Calculated properties

K2SnBr6 (potassium tin bromide) (P4/mnc) / r2SCAN+rVV10 / volumetric mass density: 3.93 g cm⁻³ / energy relative to competing phases: -64 meV atom⁻¹ / cohesive energy: 2.94 eV per atom; vs measured: K2SnBr6 (phase not stated): density 3.78 g/cm³